Computed values

1. SiCl$_{4}$* scission to SiCl$_{3}$* + Cl* on Si-terminated Mo$_{3}$Si (110) precovered by 7.4 Cl nm⁻², surface cell area 1.35 nm²: RPBE//rev-vdW-DF2 (remark: the layer rearranges into a higher form than its reference, and a lower one may exist) energy of the transition state relative to the gas-phase reactant 3.06 eV
2. monoclinic HfO$_{2}$ in P2$_{1}$/c, P$_{i}$ center, defects of charge +3 at 1×10²⁰ cm⁻³, no scattering by free electrons or holes, mean over crystal directions: PBEsol (partly with r2SCAN force constants) + T-matrix and Boltzmann transport (remark: the same calculation in r2SCAN missed its lab check on dopants that give free carriers; the defect's scattering is probably a little low; the host's anharmonic force constants fit less well than usual) lattice thermal conductivity at 300 K (with only the defect's force-constant change, as if it had no mass) 9.78 W/(m K)
3. diamond cubic Si, Se$_{Si}$–In$_{Si}$ pair, N↑ − N↓ equivalent to 0 μB at q = +1 and 1 μB at q = 0: DD-r2SCAN mass-weighted displacement ΔQ between the charge states (+1/0) 1.37 amu^½ Å, largest displacement of an atom between the charge states (+1/0) 0.09 Å
4. the aqueous cleavage of the Ge-Ge bond of Ge(GeH3)(OH)2-GeH3 (a cluster model of germanium) by F⁻, 4 further explicit waters, etchant at 1 mol/L, associative path: LC-ωPBE-D3(BJ)/SMD//B3LYP-D4 (remark: this method missed its lab check) Gibbs energy of the product complex relative to the separated reactants (25 °C) 47.3 kJ/mol
5. F-43m BP containing 6.7×10²⁰ cm⁻³ of Ge_B defects (1.56% of B sites), regularly spaced neutral dopants, constrained to the pristine r2SCAN cell, no SO coupling: HSE06 on r2SCAN geometries (remark: not checked against measurements) band velocity relative to the undoped band's (corrected for the array's band folding, at the Fermi surface) 1.01, spectral weight kept by the unfolded band (at the Fermi surface) 87 %, share of the band on Ge (at the Fermi surface) 4.4 %, share of the band on the replaced atom before doping (at the Fermi surface) 0.6 %
6. F-43m CdTe containing 4.5×10²⁰ cm⁻³ of Cu_Cd defects (3.12% of Cd sites), periodically repeated neutral impurity, at the pure host's r2SCAN+rVV10 lattice constants, SOC not included: DFT (r2SCAN) (remark: not checked against measurements) spectral weight kept by the unfolded band (at the Fermi surface) 70 %, share of the band on Cu (at the Fermi surface) 18 %, share of the band on the replaced atom before doping (at the Fermi surface) 0.5 %
7. C dangling bond with three Si neighbors and an added O atom near the polar 4H-SiC/SiO$_{2}$ interface, 0.9 Å from the SiO$_{2}$/4H-SiC(000-1) C-face interface (interface 2), on the 4H-SiC side: TASK (remark: one site in one model; a lower structure may be missing; the same calculation in HSE06 missed its lab check) transition level above valence band of 4H-SiC (+1/0) 0.40 eV
8. amorphous In$_{2}$O$_{3}$, O atom (neighbours In at 2.08 Å (which has 5 O), In at 2.12 Å (3 O), In at 2.15 Å (6 O); 2.79 Å from the defect) at an O vacancy (charge 0; the missing O was bonded to 3 In; nearest metals In at 1.8 Å, In at 2.0 Å, In at 2.6 Å, In at 3.5 Å and In at 3.8 Å): r2SCAN with half a core hole (remark: such values missed their lab check; a learned potential made the glass; the structure isn't a minimum in HSE06) shift of the onset of the O K-edge absorption (relative to the same atom without the defect) -0.52 eV, shift of the centroid of the O K-edge absorption (relative to the same atom without the defect) 0.02 eV
9. quartz-type GeO$_{2}$, interstitial Mo (Mo$_{i}$) diffusion, path: the lowest for long-range travel along one line, charge +2: DFT (PBEsol) (remark: a rival form or path lies close; the supercell may bias an open shell's anisotropy; not checked against measurements) slope of the migration barrier with tensile biaxial strain in the (001) plane 28 meV/%, slope of the migration barrier with tensile strain under uniaxial stress along [100] (minimum over orientations) -1 meV/%, slope of the migration barrier with tensile strain under uniaxial stress along [100] (maximum over orientations) 15 meV/%
10. a-La$_{2}$Si$_{2}$O$_{7}$, one Kr atom, static, min.-energy site, 1 cell, d(center–nearest atom) = 2.86 Å in pristine glass, min. contact d(Kr···O) = 3.01 Å: r2SCAN+rVV10 (remark: a learned potential made the glass) harmonic wavenumber of the guest with the glass held still (highest mode) 110 cm-1, harmonic wavenumber of the guest with the glass held still (2nd highest mode) 100 cm-1, harmonic wavenumber of the guest with the glass held still (3rd highest mode) 80 cm-1
11. reaction HfHCp(NH)* → HfCp(NH)* + H* on Hf/N-terminated HfN(100): r2SCAN+rVV10//rev-vdW-DF2 (remark: this method puts whole depositions too far uphill) reaction energy (each species adsorbed separately) 0.64 eV
12. amorphous Al$_{2}$O$_{3}$ bearing F, in a rearranged configuration, one impact of a neutral 25 eV Ar atom, 0° off-normal, 0 K slab, initial line of flight 1.32 Å from F (0.7 Å above z = 0) and 1.45 Å from Al (0.5 Å below), depth z positive into the slab from the outermost host atom: r2SCAN molecular dynamics (remark: one trajectory, not a mean; a learned potential made the glass) kinetic energy of the projectile (at 37 fs) 9.52 eV, kinetic energy of the projectile (at 42.1 fs) 6.24 eV, kinetic energy of the projectile (at 72.7 fs) 2.41 eV, kinetic energy of the projectile (at 108.1 fs) 3.23 eV, kinetic energy of the projectile (at 122.8 fs) 3.60 eV, kinetic energy of the projectile (at 153.3 fs) 3.82 eV
13. C in Fd-3m, Mg on C's site next to S on C's site, charge -1, spin 1/2, about Cs symmetry, nucleus: Mg with 9 C at 1.80 to 2.34 Å and 1 S at 2.12 Å, part of the defect, 2.12 Å from the atom with the most spin: PBEsol on HSE06 geometries (remark: this charge is never the stable one; probably depends on the cell's size) quadrupole coupling eQVzz/h of ²⁵Mg 31.5 MHz, net spin on the atom (in its Voronoi cell) 0.003 electrons
14. the reaction CH3CH2I* → CH3CHI* + H* on Mo(110) precovered with 5.3 Br per nm², 1.12 nm² cell: harmonic transition-state theory on optB88-vdW//rev-vdW-DF2 (remark: the same calculation in rev-vdW-DF2 missed its lab check on clean surfaces' barriers; the layer rearranges into a higher form than its reference, and a lower one may exist; the path may rise further; only an estimate, as no saddle converged; further bonds break past the saddle) log10 of the forward rate constant in s⁻¹ (200 °C) -8.0, log10 of the forward rate constant in s⁻¹ (300 °C) -4.3, log10 of the forward rate constant in s⁻¹ (400 °C) -1.6
15. amorphous In-Ga-Zn oxide (In:Ga:Zn = 1:1:2), O atom (bonded to 2 Ga and 1 Zn; 2.70 Å from the defect) at an O vacancy holding one H (charge -1; as H on metal; the missing O was bonded to 2 Ga and 1 Zn; nearest metals Ga at 1.5 Å, Ga at 1.7 Å, Zn at 2.1 Å, Zn at 3.2 Å and Zn at 3.4 Å): DFT (r2SCAN) (remark: such values missed their lab check; a learned potential made the glass; metals trap two of the electrons, and in HSE06 such forms are almost never as stable as charge +1) quadrupole coupling C_Q of ¹⁷O 5.16 MHz, field-gradient asymmetry η 0.27
16. SiI$_{4}$* → SiI$_{3}$* + I* on the Mo/Si-terminated (110) surface of tetragonal MoSi$_{2}$: harmonic transition-state theory on RPBE//rev-vdW-DF2 (remark: the barrier may be too low, as DFT didn't follow the whole path) log10 of the forward rate constant in s⁻¹ (200 °C) 9.5, log10 of the forward rate constant in s⁻¹ (300 °C) 10.0, log10 of the forward rate constant in s⁻¹ (400 °C) 10.4, log10 of the backward rate constant in s⁻¹ (300 °C, per site at unit coverages) 2.3, log10 of the reaction probability per collision from the gas (300 °C) 0.0
17. CH$_{3}$N adsorbed on Al/Cu-terminated η2-CuAl (001) (b < c < a axis convention): r2SCAN+rVV10//rev-vdW-DF2 (remark: the same calculation in rev-vdW-DF2 missed its lab check) formation energy (against CH4(g), NH3(g) and H2(g)) 0.88 eV
18. reaction Rh(acac)(cod)* → Rh(CH3C(O)CHC(CH2)O)(cod)* + H* on Rh(111) precovered with 7.6 O per nm², 1.57 nm² cell, acac: acetylacetonate, cod: 1,5-cyclooctadiene: harmonic transition-state theory on rev-vdW-DF2 (remark: this method missed its lab check on clean surfaces' barriers; the layer has a lower arrangement that the search missed; the layer rearranges into a higher form than its reference, and a lower one may exist; the search may have missed a lower arrangement of the layer; any barrier to entering the layer is left out; may be too fast, as any rise to the separated fragments isn't counted) log10 of the reaction probability per collision from the gas (300 °C, if the layer doesn't block it) -0.1
19. bare InAs(110) surface, band of the antisymmetric N-C stretch of CH3 bonded to N (one mode per cell) at the reacting site after the step SiMe3(NMe2) → SiMe3* + NMe2*, cell area 1.6 nm²: DFT (PBEsol) (remark: the product may have lower forms) harmonic wavenumber 1200 cm-1
20. polar orthorhombic Pca21 phase of HfO$_{2}$ with selenium on 1.56% of the anion sites, polar–spacer layer exchange pathway, uniform ferroelectric switching in a Hf$_{32}$O$_{63}$Se supercell at zero stress: DFT (LDA) (remark: the same calculation in r2SCAN+rVV10 missed its lab check; real films switch at far lower fields) intrinsic coercive field from the path's steepest slope (forward) 15.3 MV/cm, intrinsic coercive field from the path's steepest slope (backward) 14.6 MV/cm
21. a-In-Ga-O (cation ratio In:Ga = 1:5), In atom (neighbours O at 2.07, 2.11, 2.16, 2.18, 2.24 and 2.24 Å; nearest metal Ga at 2.88 Å; 3.06 Å from the defect) at interstitial H (charge +1; as a hydroxyl; nearest metals Ga at 2.4 Å, Ga at 2.6 Å, Ga at 2.9 Å, Ga at 2.9 Å and In at 3.1 Å): LAK on r2SCAN geometries (remark: such values missed their lab check, which had only other elements; a learned potential made the glass; includes a lasting rearrangement of the glass) quadrupole coupling C_Q of ¹¹⁵In -213 MHz, field-gradient asymmetry η 0.41
22. TaN in P-6m2, Br at a vacancy trap on the Ta sublattice, 6 N and 7 Ta around the bromine atom: PBEsol on rescaled r2SCAN geometries (remark: not checked against measurements; the small cell strains the interstitial, raising its energy) binding energy of interstitial Br to the vacancy (positive if they attract, without zero-point energy) 7.71 eV, binding energy of interstitial Br to the vacancy (positive if they attract, with zero-point energy from r2SCAN) 7.73 eV
23. a single Mg adatom on bare ZrN(100): RPBE (remark: the same calculation in r2SCAN+rVV10 missed its lab check on metal adatoms; the program warned about an electronic state) adsorption energy from the free atom (negative if bound) -0.602 eV
24. ZB InP, O$_{P}$–Be$_{In}$ pair, Cs geometry, charge q = +2: DFT (r2SCAN) bond length Be-O (at the defect, 64-site cell, one k-point) 1.487 Å, net spin moment 0 μB
25. NH$_{2}$/H-terminated AlN(10-10) (one NH$_{2}$ on each surface Al, one H on each surface N), band of the Al-N stretch of NH2 bonded to Al (the higher in wavenumber of 2 such; one mode per cell) at the reacting site before the step N-H* + HfCl4 → N-HfCl3* + HCl, cell area 0.9 nm²: rev-vdW-DF2 (remark: not checked against measurements; less sure, as it couples to atoms that were held) infrared intensity (per cell, field normal to the surface) 62 km/mol
26. rutile SnO$_{2}$, In$_{Sn}$ center, charge 0, spin 1/2, about Cs symmetry, nucleus: Sn with 6 O at 2.01 to 2.17 Å, 2.17 Å from the atom with the most spin: PBEsol on HSE06 geometries net spin on the atom (in its Voronoi cell) -0.005 electrons
27. m-phase HfO$_{2}$(001) contacted on both sides by Ti$_{3}$AlC(001), O atom (bonded to 3 Hf at 2.01 to 2.12 Å; 2.9 Å from the defect's centre; 3.4 Å into the monoclinic HfO2(001) from the electrode's outer plane) at N on O's site (1.7 Å into the monoclinic HfO2(001) from the electrode's outer plane) in a stack: LAK ΔSCF on r2SCAN geometries (remark: atoms' shifts narrowly missed their lab check; one small model of the interface; atoms move off their sites; the stack's own moments are left out; the shift's zero is unsure by a few tenths of an eV) core-level O 1s binding-energy shift (relative to the mean line 3 to 5.5 Å from the metal in the monoclinic HfO2(001) without the defect) -0.61 eV
28. In-Ga-Zn oxide (amorphous, 10:1:1 metal atomic ratio), In atom (bonded to 6 O at 2.12 to 2.50 Å) (the higher in coupling of 2 such), non-defective cell, melt-quench realization 6: LAK on r2SCAN geometries (remark: such values missed their lab check, which had only other elements; a learned potential made the glass) quadrupole coupling C_Q of ¹¹⁵In 157 MHz
29. monoclinic Ga$_{2}$O$_{3}$, Hf$_{Ga}$–Be$_{Ga}$ pair, charge +1, spin 1/2, on the Ga site with 4 O at a mean 1.84 Å and the Ga site with 6 O at a mean 2.00 Å, about C1 symmetry, nucleus: Ga with 6 O at 1.91 to 2.11 Å, 2.11 Å from the atom with the most spin: DD-PBE0 on HSE06 geometries (remark: the isotropic part lacks core polarization) isotropic ⁶⁹Ga hyperfine coupling a -44.9 MHz, axial ⁶⁹Ga hyperfine coupling b (A∥ = a + 2b) -0.79 MHz
30. CuAu-ordered GaAlAs$_{2}$ in P-4m2, Pd$_{Ga}$ center, ordered alloy: DD-RSH-CAM (remark: less sure for a partly filled d or f shell) transition level above valence band (+1/0) 0.30 eV, transition level below conduction band (+1/0) 1.72 eV, transition level above valence band (0/-1) 0.69 eV, transition level below conduction band (0/-1) 1.32 eV, transition level above valence band (-1/-2) 1.42 eV, transition level below conduction band (-1/-2) 0.59 eV
31. a-GeS$_{2}$, reaction Ge-S + HBr → Ge-Br + H-S of one molecule with one Ge-S bond, one representative site, d(Ge–S) = 2.27 Å, ∠Ge–S–Ge = 82°, attacked Ge bound to 4 S, leaving S to 2 Ge: r2SCAN on r2SCAN+rVV10 geometries (remark: the same calculation in r2SCAN+rVV10 missed its lab check on reaction energies; a learned potential made the glass) reaction energy (from the free gas and the empty glass, negative if favourable) 0.13 eV
32. Si$_{2}$N$_{2}$O in Cmc2$_{1}$, Fe$_{i}$ center, at the lowest point of the migration energy curve: hybrid DFT (HSE06) (remark: not checked against measurements) relaxation volume (charge +2, Fermi level at the valence band top) -10.5 Å³, relaxation volume (charge +2, Fermi level at the conduction band bottom) 8.0 Å³